Computed values

## Ti6Ni7Ga16 [#225], (331)-oriented surface, no spin
r²SCAN results
surface energy per unit area: 1.53 J m-2

## Mn3RhN antiperovskite, (100)-oriented surface
r²SCAN results
surface energy per unit area: 1.59 J m-2